Compound & Space group & Case & Method & Remark & Result \\
\hline
(0001)-oriented β-Si3N4 covered by NH2 and NH species at respective areal densities of 6.0 and 6.0 per nm² & - & etch step (*N)SiF3 + SF4(g) → *N(SF3) + SiF4(g) (SF4 breaking the last Si-N back bond; once the site has reacted with 2 HF; the site also has a dative bond), simulation box with 1.50 nm² in-plane area & HSE06-D3(BJ)//r2SCAN+rVV10 & other bonds change too; the reference surface relaxed to a lower form & theoretical electronic band gap of the thin slab model at the end of the step, including surface states, with any evolved gas removed 3.41 eV; E_HOMO of the reacted slab (E_vac = 0, any gas product removed) -5.61 eV; lowest unoccupied eigenvalue of the reacted slab, referenced to the vacuum level, with no gas-phase products present -2.21 eV \\
Si–N bond scission by aqueous HF/H3PO4 in the SiN_x model cluster Si(OH)3-NHSi(OH)3 & - & reactants plus 3 explicit H2O, preformed etchant complex conc. 1 M, associative mechanism & r2SCAN-D4/SMD//B3LYP-D4 & this method missed its lab check & complexation free energy at 25 °C (reactant complex minus separated reactants) 10.3 kJ mol⁻¹; Gibbs energy of the addition intermediate at 25 °C measured from the isolated reactants -14.5 kJ mol⁻¹; Gibbs energy of the Si–N cleavage transition state (TS2) at 25 °C measured from the reactants at infinite separation -13.2 kJ mol⁻¹; ΔG_PC relative to isolated reactants (T = 25 °C) -77.4 kJ mol⁻¹ \\
amorphous In-Ga-Zn oxide (In:Ga:Zn = 3:2:1) & - & In atom (neighbours O at 2.01, 2.05, 2.07, 2.25 and 2.44 Å; nearest metal In at 3.06 Å; 2.28 Å from the defect) at an O vacancy (charge +2; the missing O was bonded to 3 In and 1 Ga; nearest metals In at 2.3 Å, In at 2.4 Å, Ga at 2.4 Å, In at 2.5 Å and Ga at 3.7 Å) & LAK on r2SCAN geometries & such values missed their lab check, which had only other elements; a learned potential made the glass & QCC C_Q for In-115 -339 MHz; quadrupolar asymmetry parameter η_Q 0.63 \\
monoclinic zirconium dioxide & P21/c, monoclinic & complex of a Mg atom occupying a Zr lattice site and H at an interstitial site, charge 0, spin 1/2, about C1 symmetry, nucleus: Mg with 6 O at 2.05 to 2.35 Å and 1 H at 2.12 Å, part of the defect, 2.56 Å from the atom with the most spin & r2SCAN on HSE06 geometries & this charge is never the stable one; the isotropic part lacks core polarization & isotropic hyperfine constant a(²⁵Mg) 1.79 MHz; ²⁵Mg axial hyperfine parameter b (A∥ = a + 2b) -0.21 MHz \\
amorphous In-Ga-Zn-O (In:Ga:Zn = 5:1:6) & - & H atom (of a hydroxyl; nearest O at 1.016 and 1.51 Å; its O has Zn at 2.07 Å (which has 4 O), In at 2.22 Å (6 O), In at 2.35 Å (6 O)) at interstitial H (charge -1; as a hydroxyl; nearest metals Zn at 2.2 Å, Zn at 2.4 Å, In at 2.5 Å, Zn at 2.7 Å and In at 2.7 Å) & DFT-r2SCAN & such values missed their lab check, which had only other elements; a learned potential made the glass; it may ionize in a larger cell; metals trap two of the electrons, and in HSE06 such forms are almost never as stable as charge +1 & quadrupolar coupling C_Q(²H) 0.155 MHz; quadrupolar asymmetry parameter η_Q 0.08 \\
clean (111) surface of iridium & - & surface Ir atom (bonded to 9 Ir, and to Cl and W of the adsorbate; 0.1 Å above the adsorbate-free surface's top heavy atom) beside the adsorbed product of the step WCl5 → WCl4* + Cl*, surface concentration Γ = 0.98 nm⁻² & RPBE ΔSCF on r2SCAN+rVV10 geometries & its lab check passed, but had no case like this; the product may have lower forms & Ir 4f7/2 core-level binding energy (CLBE, Fermi-level reference, aligned to one measured peak) 60.52 eV; Ir 4f7/2 CLS relative to the substrate component -0.29 eV \\
SiH(CH3)3 adsorbed on Mo(110) precovered with 10.7 O per nm² & - & 1.12 nm² cell & rev-vdW-DF2 & the layer has a lower arrangement that the search missed & adsorbate net charge from Bader charge analysis 0.15 e; adsorbate-induced work function change -1.03 eV; highest adsorbate normal-mode frequency (harmonic approximation) 3036 1/cm \\
formation of Al(CH3CH(CH2)CH3)2Cl* and RuCl(CO)3* from Al(CH3CH(CH2)CH3)2* and RuCl2(CO)3* on the Al/Ru termination of RuAl(110) & - & - & RPBE//rev-vdW-DF2 & the saddle has no imaginary mode on a rigid slab & activation energy relative to the separately adsorbed reactants 0.40 eV \\